Calculated properties

With r2SCAN, we obtain for the (011) La11Y5O24 surface (C2, monoclinic) (terminated by 3 O over 3 O and 6 O, from the bulk band edges) a conduction band minimum below the vacuum level of 1.75 eV.